r2SCAN+SOC gives a scandium substitutional on zirconium (site 2 of 3) in rhombohedral Zr2S3 (R-3) (1 in 16) a near-Fermi-level density of states (DOS, window half-width ≈ 0.4 eV) of 0.405 states/eV per atom.